First-principles data

r2SCAN meta-GGA predicts that ZnIr2Ru (space group P4/mmm, no. 123) has a quadrupole coupling size (Zn) of 7.61 MHz and a highest NQR line (Zn) of 2.28 MHz.

r2SCAN meta-GGA predicts that NbLi2O3 (space group Immm, no. 71) has a quadrupole coupling size (Nb) of 22.2 MHz and a highest NQR line (Nb) of 3.55 MHz.

r2SCAN meta-GGA gives strontium hafnium oxide (space group R-3c, no. 167) a quadrupole coupling size (Hf) of 376 MHz, a highest NQR line (Hf) of 80.5 MHz, a field gradient Vzz (O) of 1.05 ×10²¹ V/m², a field gradient's asymmetry (O) of 0.10, a quadrupole coupling size (O) of 0.652 MHz and a highest NQR line (O) of 0.195 MHz.

r2SCAN meta-GGA predicts that RuRb2F8 (space group C2/m, no. 12) has a quadrupole coupling size (Ru) of 32.4 MHz and a highest NQR line (Ru) of 9.65 MHz.

r2SCAN meta-GGA gives Pd4In3Ga (space group R3) a quadrupole coupling size (Ga) of 31.6 MHz and a highest NQR line (Ga) of 15.8 MHz.

r2SCAN meta-GGA gives Pd2BaGe3 (space group Cmcm, no. 63) a quadrupole coupling size (Pd) of 77.3 MHz and a highest NQR line (Pd) of 21.5 MHz.

r2SCAN+U gives CoZnCa3O6 (space group C2/c, no. 15) a quadrupole coupling size (Co) of 147 MHz and a highest NQR line (Co) of 30.4 MHz.

r2SCAN meta-GGA gives Zn3AuPtIrZr3 (space group P-6, no. 174) a quadrupole coupling size (Zn) of 8.64 MHz and a highest NQR line (Zn) of 2.35 MHz.

r2SCAN meta-GGA gives Ni3Hf2Sc (space group P4/mmm, no. 123) a quadrupole coupling size (Hf) of 384 MHz and a highest NQR line (Hf) of 82.4 MHz.

r2SCAN meta-GGA predicts that Cs2LiGa3F12 (space group R-3m) has a quadrupole coupling size (Li) of 0.0068 MHz, a highest NQR line (Li) of 0.0034 MHz, a field gradient Vzz (Ga) of -9.32 ×10²¹ V/m², a field gradient's asymmetry (Ga) of 0.03, a quadrupole coupling size (Ga) of 38.6 MHz and a highest NQR line (Ga) of 19.3 MHz.

r2SCAN meta-GGA gives Zn4Pd2Ir (space group I4/mmm, no. 139) a quadrupole coupling size (Zn) of 24.6 MHz and a highest NQR line (Zn) of 6.68 MHz.

r2SCAN meta-GGA gives GaPt2Ca2 (space group C2/c, no. 15) a quadrupole coupling size (Ga) of 22.0 MHz and a highest NQR line (Ga) of 11.2 MHz.

r2SCAN meta-GGA predicts that PtEuSb (space group Pnma, no. 62) has a quadrupole coupling size (Sb) of 117 MHz and a highest NQR line (Sb) of 33.5 MHz.

r2SCAN meta-GGA predicts that Al3GaAu4La2 (space group P-4m2, no. 115) has a quadrupole coupling size (Ga) of 10.3 MHz and a highest NQR line (Ga) of 5.14 MHz.

r2SCAN meta-GGA gives Rh5Y2SiB2 (space group P4/mbm, no. 127) a quadrupole coupling size (B) of 0.361 MHz and a highest NQR line (B) of 0.181 MHz.

r2SCAN meta-GGA predicts that Ca2Pd3Ga2 (space group C2/m) has a quadrupole coupling size (Ga) of 23.1 MHz and a highest NQR line (Ga) of 11.7 MHz.

r2SCAN meta-GGA gives BaNi2P4 (space group I4/mmm) a quadrupole coupling size (Ni) of 0.365 MHz, a highest NQR line (Ni) of 0.182 MHz, a field gradient Vzz (P) of 7.20 ×10²¹ V/m² and a field gradient's asymmetry (P) of 0.78.

r2SCAN+rVV10 predicts that TaBaSe3 (space group P6_3/mmc, no. 194) has a quadrupole coupling size (Ta) of 2249 MHz, a highest NQR line (Ta) of 482 MHz, a field gradient Vzz (Se) of 3.76 ×10²¹ V/m² and a field gradient's asymmetry (Se) of 0.38.

r2SCAN meta-GGA gives Tc4GdGe2 (space group Cmmm, no. 65) a quadrupole coupling size (Ge) of 24.3 MHz and a highest NQR line (Ge) of 4.06 MHz.

r2SCAN meta-GGA gives SrZrGe2O7 (space group C2) a quadrupole coupling size (Zr) of 29.5 MHz, a highest NQR line (Zr) of 8.75 MHz, a field gradient Vzz (Ge) of 6.17 ×10²¹ V/m², a field gradient's asymmetry (Ge) of 0.86, a quadrupole coupling size (Ge) of 29.3 MHz and a highest NQR line (Ge) of 4.57 MHz.

r2SCAN meta-GGA predicts that SnZnCu4La2 (space group P-3m1, no. 164) has a quadrupole coupling size (Zn) of 31.3 MHz, a highest NQR line (Zn) of 9.38 MHz, a field gradient Vzz (Sn) of -2.99 ×10²¹ V/m² and a field gradient's asymmetry (Sn) of 0.00.

r2SCAN+rVV10 predicts that Tl2RbCsBr4 (space group P2/m, no. 10) has a quadrupole coupling size (Rb) of 3.95 MHz and a highest NQR line (Rb) of 2.06 MHz.

r2SCAN meta-GGA gives PdCo2Hf (space group P4/mmm, no. 123) a quadrupole coupling size (Co) of 44.9 MHz, a highest NQR line (Co) of 9.62 MHz, a field gradient Vzz (Pd) of -7.81 ×10²¹ V/m², a field gradient's asymmetry (Pd) of 0.00, a quadrupole coupling size (Pd) of 125 MHz and a highest NQR line (Pd) of 37.4 MHz.

r2SCAN meta-GGA predicts that AgTiSc (space group P4/nmm, no. 129) has a quadrupole coupling size (Ti) of 21.8 MHz, a highest NQR line (Ti) of 4.66 MHz, a field gradient Vzz (Ag) of -5.92 ×10²¹ V/m² and a field gradient's asymmetry (Ag) of 0.04.